First-principles data

With HSE06-D3(BJ)//r2SCAN+rVV10, we obtain for the reaction Al(N2H4)* + N2H4(g) → Al(N2H4)2* at a top Al atom (originally bonded to 5 F) on α-AlF$_{3}$(01$\bar{1}$2), 5c site (1.92 nm² cell) (remark: not checked against measurements; a state may be metastable) a reaction energy for uptake of the ligand of -0.64 eV.

With RPBE//r2SCAN+rVV10, we obtain for the reaction Zr* + NMe3(g) → Zr(NMe3)* at a top Zr atom (originally bonded to 6 F; already out on the surface, 6.4 Å from its lattice site) on fluorinated ($\bar{1}$11) facet of m-ZrO$_{2}$ carrying 18.0 F per square nanometre (in a rebuilt form of the surface, 1.33 nm² cell) (remark: not checked against measurements; the surface has many rebuilt forms, and lower ones may exist; the surface is metastable, as it has a lower form) a reaction energy for uptake of the ligand of -0.27 eV.